Calculated properties

Calculations on the reactant adduct in the vapor-phase protolysis step RhCl₃ + PH₃ → Rh(PH₂)Cl₂ + HCl (spin-zero state) with ωB97X-D3(BJ) yield a total Hirshfeld charge on the first reactant's atoms of -0.39 e.